TiSc$_3$Ag$_3$Te$_8$ (R-3m) / r2SCAN+rVV10 / mean atomic volume: 27.5 Å³/atom
CoYC$_2$ (Cc) / r²SCAN / mean atomic volume: 12.0 Å³/atom
FrIO$_3$ (R3m) / r²SCAN / mean atomic volume: 21.7 Å³/atom
C₁₀H₁₀N₂NaO₄ReS₂ (P1̄) / r2SCAN+rVV10 / mean atomic volume: 10.6 Å³/atom
GaMgScLa (F-43m) / r²SCAN / mean atomic volume: 24.4 Å³/atom
InTi$_3$H (Pm-3m) / r²SCAN / mean atomic volume: 14.6 Å³/atom
NaCo(CO3)2 (R-3) / r2SCAN+U / mean atomic volume: 9.7 Å³/atom
V$_2$NaCs$_3$Cl$_9$ (C2/m) / r2SCAN+U+rVV10 / mean atomic volume: 26.3 Å³/atom
BaFe$_2$Nb$_2$P$_6$O$_{24}$ (P2$_1$/c) / r2SCAN+U / mean atomic volume: 14.0 Å³/atom
UAgBr$_6$ (C2) / r2SCAN+rVV10 / mean atomic volume: 31.4 Å³/atom
C$_{12}$H$_8$Cl$_2$CoN$_4$S$_2$ (P-1) / r2SCAN+rVV10 / mean atomic volume: 12.4 Å³/atom
Ca$_{10}$As$_6$O$_{24}$Se (P-3) / r²SCAN / mean atomic volume: 14.0 Å³/atom
SrCdOSe (P63mc) / r²SCAN / mean atomic volume: 23.1 Å³/atom
ZrCr$_2$Tl$_3$Se$_6$ (C2/m) / r2SCAN+rVV10 / mean atomic volume: 24.3 Å³/atom
Rb$_3$TeO$_3$F$_3$ (R3) / r²SCAN / mean atomic volume: 19.1 Å³/atom
C13H16ClN3O2S (P-1) / r2SCAN+rVV10 / mean atomic volume: 9.6 Å³/atom